Computed values

crystal; space group; system; theory; remark; result; observed
ordered Sn0.5Si0.5O2; Cmmm; +0.8% isotropic strain within the (001) plane; DFT-PBEsol; -; lowest ω_opt(Γ) (< 0 if imaginary) 140.4 1/cm; -
La2Si2O7; P2_1/m; +1.5% (001) biaxial strain, out-of-plane dimension fixed; DFT-PBEsol; -; "lowest ω_opt(Γ) (< 0 if imaginary) 60.75 1/cm; direction-averaged optical dielectric constant 3.358; long-wavelength index of refraction (isotropic average) 1.832"; unstrained La2Si2O7 (phase not stated): refractive index 1.752 (at 589 nm, least principal value)
hexagonal BaTiO3; P63/mmc; -; PET-MAD-S 1.6 (machine-learned potential); -; lowest ω_opt(Γ) (< 0 if imaginary) -127.9 1/cm; -
ThOs2B2; Fddd; +1.5% biaxial strain in the (010) plane, other dimensions held; DFT (r2SCAN); -; lowest ω_opt(Γ) (< 0 if imaginary) 60.47 1/cm; -
InGaAlP3; Imm2; -; MACE-MPA-0 (machine-learned potential); -; lowest ω_opt(Γ) (< 0 if imaginary) 76.80 1/cm; -
NbN; P63/mmc; on the lattice of HfN; DFT-PBE; -; lowest ω_opt(Γ) (< 0 if imaginary) 108.6 1/cm; -
Ca3GeO; Pm-3m; on the lattice of Ca3PbO; PET-MAD-S 1.6 (machine-learned potential); -; lowest ω_opt(Γ) (< 0 if imaginary) 94.71 1/cm; -
c-BN; -; -2% isotropic strain within the (001) plane; CHGNet 0.3.0 (machine-learned potential); -; lowest ω_opt(Γ) (< 0 if imaginary) 793.8 1/cm; -
GaN; -; uniaxial strain ∥ [1-100]: -2.4%; Stillinger-Weber (force field); -; lowest ω_opt(Γ) (< 0 if imaginary) 170.7 1/cm; -
AuCu4Al5; C2/m; -; PET-OMat-S (machine-learned potential); -; lowest ω_opt(Γ) (< 0 if imaginary) 73.23 1/cm; -
In2YAlN4; P3m1; -; DFT-PBE; -; lowest ω_opt(Γ) (< 0 if imaginary) 58.83 1/cm; -
Bi2RuAlO6; P4/mmm; -; PET-OMat-S (machine-learned potential); -; lowest ω_opt(Γ) (< 0 if imaginary) -187.5 1/cm; -
SbI3; -; two-dimensional crystal, under an in-plane biaxial strain of +1.6%; DFT (LDA); -; lowest ω_opt(Γ) (< 0 if imaginary) 26.60 1/cm; -
ordered NaCl0.8Br0.2; R-3m; -2.25% isotropic strain within the (0001) plane; DFT-PBEsol; -; "lowest ω_opt(Γ) (< 0 if imaginary) 50.15 1/cm; direction-averaged optical dielectric constant 2.678; long-wavelength index of refraction (isotropic average) 1.637; birefringence Δn (n_e − n_o) -0.004"; -
Li6O2ClBr; P4/mmm; -1% biaxial strain in the (001) plane; MACE-MPA-0 (machine-learned potential); -; lowest ω_opt(Γ) (< 0 if imaginary) 105.8 1/cm; -
tetragonal LiYO2; I4_1/amd; -; DFT-PBEsol; doubtful; lowest ω_opt(Γ) (< 0 if imaginary) 50.64 1/cm; -